A Si atom (bonded to 3 O at 1.64 to 1.66 Å and 1 Si at 2.32 Å; 1.4 Å from the defect's centre; 4.1 Å into the amorphous SiO2 from the interface) at an O vacancy (charge 0; 5.3 Å into the amorphous SiO2 from the interface) in a stack of SiO2 on Si(001) was studied in HSE06 ΔSCF (remark: atoms' shifts narrowly missed their lab check; one small model of the interface; the frozen core made Si's shifts 12% too large in test molecules), where its core-level Si 2p binding-energy shift (relative to the same atom without the defect) equals -0.69 eV.